In2SiO3 (Cmc2_1) was studied in r2SCAN meta-GGA, where its density equals 5.13 g/cm³, its energy above competing phases equals 144 meV/atom and its cohesive energy equals 4.89 eV/atom.
Within r2SCAN meta-GGA, LuAl3O6 (Pbca) is found to have a calculated band gap of 4.81 eV.
Within r2SCAN+rVV10, CdOI2 (P3) is found to have a formation energy of -0.59 eV per atom.
Within HSE06 hybrid DFT, CsRb7Au8 (R-3m) is found to have a calculated band gap with spin-orbit coupling of 2.54 eV.